DFT results

CH$_{2}$CHCCH on Al/Ir-terminated IrAl(110) / RPBE//rev-vdW-DF2 (remark: the same calculation in rev-vdW-DF2 missed its lab check on binding energies) / harmonic free energy of adsorption at 10 Pa (200 °C): -0.28 eV / harmonic free energy of adsorption at 10 Pa (300 °C): 0.03 eV / harmonic free energy of adsorption at 10 Pa (400 °C): 0.34 eV
Al(C2H5)2F adsorbed on Al/Ni-terminated NiAl(110) / rev-vdW-DF2 (remark: this method missed its lab check on binding energies) / harmonic free energy of adsorption at 10 Pa (200 °C): -0.11 eV / harmonic free energy of adsorption at 10 Pa (300 °C): 0.18 eV / harmonic free energy of adsorption at 10 Pa (400 °C): 0.45 eV
Al(C$_{2}$H$_{5}$)I$_{2}$ adsorbed on Al-terminated γ-TiAl(110) / r²SCAN+rVV10//rev-vdW-DF2 (remark: the same calculation in rev-vdW-DF2 missed its lab check on binding energies; some starts fell apart, so it may be short-lived; the slab's lower magnetic state isn't used) / harmonic free energy of adsorption at 10 Pa (200 °C): -0.69 eV / harmonic free energy of adsorption at 10 Pa (300 °C): -0.40 eV / harmonic free energy of adsorption at 10 Pa (400 °C): -0.13 eV
AlCl2I adsorbed on Al/Co-terminated CoAl(110) / r²SCAN+rVV10//rev-vdW-DF2 (remark: the same calculation in rev-vdW-DF2 missed its lab check on binding energies; a pose with a barely broken bond is lower; some starts fell apart, so it may be short-lived; the slab's lower magnetic state isn't used) / harmonic free energy of adsorption at 10 Pa (200 °C): -1.29 eV / harmonic free energy of adsorption at 10 Pa (300 °C): -1.03 eV / harmonic free energy of adsorption at 10 Pa (400 °C): -0.77 eV